Computed values

| formula | system | method | remark | ⁷¹Ga quadrupolar coupling constant C_Q [MHz] |
|---|---|---|---|---|
| amorphous InGaZnO4 (cooled at 3 K/ps) | Ga atom (bonded to 4 O; 3.76 Å from the defect) at an O vacancy (charge 0; the missing O was bonded to 3 In; nearest metals In at 1.9 Å, In at 2.0 Å, In at 2.1 Å, Zn at 2.9 Å and Ga at 3.4 Å) | HSE06 on r2SCAN geometries | such values missed their lab check; a learned potential made the glass | -19.1 |